Computed values

HSE06+D3(BJ) predicts that I_Se (next to 3 Hf) in TiHf3Se6Te2 (P2/m) (1 in 24) has a ΔE_sub of 0.3 eV.
SevenNet-l3i5 (machine-learned potential) gives N_O (site 2 of 2) in titanium tin oxide TiSn2O6 (P4_2/mnm) (1 in 24) a ΔE_sub of 4.1 eV.
DFT-HSE06 predicts that Au_Ag (13-fold site) in intermetallic BaMg2Ag4Zn (R-3m) (1 in 16) has a ΔE_sub of -0.6 eV.
DFT-HSE06 gives Hf_Y in yttrium scandium oxide Y2Sc6O (Fm-3m) (1 in 8) a ΔE_sub of -0.1 eV.
r²SCAN+rVV10 predicts that Te substituting for Sn (3-fold site) in Sn3O4 (P21/c) (1 in 12) has a ΔE_sub of 3.0 eV.
MS-B86bl gives As substituting for Sn (4-fold site) in Sr2Mg4Sn3Ge (C222) (1 in 9) (remark: doubtful: it includes the strain energy of another functional's geometry) a ΔE_sub of -0.7 eV.
DFT-HSE06 gives Zr substituting for Ca in CaIr2Sn2 (Cmme) (1 in 6) (remark: doubtful: it includes the strain energy of another functional's geometry) a ΔE_sub of 0.6 eV.
PET-OMat-S (machine-learned potential) gives Y substituting for Sn in L12 Pt3Sn (Pm-3m) (1 in 8) a ΔE_sub of -2.4 eV.
DFT-HSE06 gives Mn_Os in OsHCl6 (C2/m) (1 in 4) (remark: doubtful: it includes the strain energy of another functional's geometry) a ΔE_sub of -0.4 eV.
DFT-r2SCAN gives I_Cl (site 1 of 2) in AuCs4HCl2 (P2/m) (1 in 8) a ΔE_sub of 0.7 eV.
DFT-PBEsol gives Gd substituting for Nb in Mg3Nb6O11 (P-3m1) (1 in 12) a ΔE_sub of 0.3 eV.
r²SCAN+SOC predicts that Ba substituting for Sr (site 2 of 2) in Sr2ZnAl3 (Cm) (1 in 8) (remark: doubtful: it includes the strain energy of another functional's geometry) has a ΔE_sub of 0.2 eV.
DFT-HSE06 gives Ni_Ca in calcium copper oxide CaCu2O3 (Pmmn) (1 in 8) (remark: doubtful) a ΔE_sub of -4.5 eV.
MACE-MPA-0 (machine-learned potential) gives vanadium incorporated on the molybdenum sublattice in niobium molybdenum aluminum carbide NbMoAlC (P6_3mc) (1 in 8) a ΔE_sub of -1.0 eV.
DFT-HSE06 predicts that Mn substituting for Ir in La5Ir2O12 (C2/m) (1 in 4) (remark: doubtful: the cells may be in different spin or electronic states, so their differences needn't come from the stated change) has a ΔE_sub of -4.4 eV.
DFT-r2SCAN predicts that Pt_Li in lithium strontium niobium oxide LiSr3NbO6 (R-3c) (1 in 4) has a ΔE_sub of 4.5 eV.
PET-OMAD-S (machine-learned potential) predicts that Al_Cd (3-fold site) in sodium cadmium arsenide NaCd4As3 (R-3m) (1 in 16) has a ΔE_sub of -0.4 eV.
DFT-r2SCAN gives Ca substituting for Ba in BaGa4 (I4/mmm) (1 in 5) a ΔE_sub of 0.6 eV.
r²SCAN+rVV10 predicts that O_N in barium rhodium silver nitride Ba2RhAgN (P4/mmm) (1 in 6) has a ΔE_sub of -2.5 eV.
optPBE-vdW predicts that Zn_In in Ni3Sn-type InTi3 (1 in 6) has a ΔE_sub of 0.3 eV.
DFT-PBEsol predicts that N_As (next to 4 In) in Ga2In3As2Sb3 (C2) (1 in 6) has a ΔE_sub of 1.4 eV.
DFT-PBEsol gives Hf_Cr in chromium silicide Cr3Si (Pm-3n) (1 in 24) a ΔE_sub of 1.3 eV.
DFT-r2SCAN predicts that Ge_Si (next to 5 Si, 4 Ta and 1 W) in tantalum tungsten silicide TaWSi4 (C2/m) (1 in 24) has a ΔE_sub of 0.6 eV.
DFT-r2SCAN predicts that Hf_Nb (15-fold site) in intermetallic Nb4Cu3 (Cmmm) (1 in 16) has a ΔE_sub of -0.4 eV.